1. GeSi₈C₃ (space group #156): PBE+D3(BJ) DOS within ~0.4 eV of EF 0.205 states/eV per atom
2. beta-quartz germanium(IV) oxide (space group #180): DFT (PBEsol) (remark: doubtful) mean nearest-neighbour distance 1.736 angstrom, length of lattice vector c 5.897 angstrom, average nearest-neighbor distance around Ge (CN = 4) 1.736 angstrom
3. CsTlPb2F6 (space group R3), neutral Pb vacancy (site 1 of 2), 30-atom cell: DFT (PBE) mean radial displacement of the defect's first coordination shell (positive outward) 0.509 angstrom, max. displacement of host atoms 1.077 angstrom
4. bcc molybdenum: RPBE DOS within ~0.2 eV of EF 0.604 states/eV per atom, average Fermi velocity 8.176 10⁵ m/s
5. face-centered cubic scandium: DFT (PBEsol) bulk modulus 55 GPa; vs experiment: Sc (α, close-packed hexagonal, P63/mmc): bulk modulus = 56.6 GPa (300 K)
6. Ge7Si (space group Pmn21), neutral Si-on-Ge antisite (site 5 of 7), 32-atom cell, Ge-rich: r2SCAN meta-GGA (remark: doubtful: it includes the strain energy of another functional's geometry) E_form -0.24 eV
7. InGa2As2Sb (space group P3m1), (11-20) surface, 4.3 Å film: PET-MAD-S 1.6+D3(BJ) (machine-learned potential) surface formation energy 0.52 J/m2
8. ordered AlTe₀.₅Se₀.₅, ultrathin sheet: DFT (PBEsol) (remark: doubtful) VBM depth below vacuum 5.20 eV
9. ordered WS₁.₇₅Te₀.₂₅ (space group #156), neutral tungsten monovacancy (V_{W}) (site 3 of 4), 36-atom simulation cell: rev-vdW-DF2 calculated highest occupied to lowest unoccupied eigenvalue gap 0.000 eV
10. Ga2Al3P2As3 (space group Cm): DFT (PBE) calculated largest gap near EF 1.473 eV, calculated highest occupied to lowest unoccupied eigenvalue gap 1.473 eV
11. VMoAs2 (space group P-3m1), (10-10) surface, 5.7 Å film: DFT (PBE) WF 4.68 eV
12. NbS₂ (niobium(IV) sulfide) (space group #166): PBE+D3(BJ) average volume per atom 18.9 Å³/atom
13. MoGaSi (space group #153), (0001) slab, 6.6-Å-thick slab: RPBE DOS within ~0.2 eV of EF 0.813 states/eV per atom
14. α-Ga2O3 (space group R-3c), neutral Ga vacancy, 40-atom cell: DFT (PBE) net spin magnetic moment per cell 2.998 μB, highest spin magnetic moment among all atomic sites 0.403 μB
15. Al, (0001) film, about 7 Å thick, with Ag for the outermost Al: DFT (PBEsol) mean nearest-neighbour distance 2.801 angstrom, thickness d from the bottommost to the topmost atom 4.554 angstrom, distance from a substituent to the closest unsubstituted atom of the slab 2.801 angstrom
16. CsAlO2 (space group Fd-3m), Sn substituting for Al, 1 in 8: PBEsol+D3 net spin magnetic moment per cell 1 μB, highest spin magnetic moment among all atomic sites 0.330 μB